First-principles data

Crystal & Symmetry & Case & Functional & Remark & Volume [Å³/atom] \\
\hline
W2BaSe6 & C2/m & - & PET-MAD-S 1.6 (machine-learned potential) & - & 28.8 \\
WMoRhCu & Pmmm & - & r2SCAN & - & 14.1 \\
Pt2SeS & Fmmm & -0.75% uniaxial strain along [100] & rev-vdW-DF2 & - & 20.4 \\
Rb2ZrClI3Br2 & Cm & - & r2SCAN+rVV10+SOC & - & 37.0 \\
AgAuBaGe2 & F222 & - & r2SCAN & - & 22.8 \\
SrCu2Te2 & I4/mmm & +1.2% uniaxial strain along [100] & BLYP & - & 26.9 \\
Mn2C & Pnnm & - & HSE06 & doubtful & 11.1 \\
AgPdO2 & Pmmm & -1% (001) biaxial strain & BEEF-vdW & - & 14.3 \\
Pb4SnSe2Te3 & R3m & - & PBEsol & - & 30.9 \\
Mo6NbTi & Amm2 & - & r2SCAN & - & 15.9 \\
BaAg2SiS3Se & Cm & - & SevenNet-0 (machine-learned potential) & - & 24.6 \\
Sr5Se2S2Te & Cm & - & PBEsol & - & 29.8 \\
Mo2CaO4 & I4_1/amd & ε_[100] = +2.4%, uniaxial & HSE06 & - & 12.3 \\
LaGa3 & Pmmn & - & r2SCAN+SOC & - & 21.6 \\
SnCo2Rh & P4/mmm & - & PBEsol & - & 13.4 \\
Zn2Cd3Mg3O8 & P4mm & - & HSE06 & - & 11.0 \\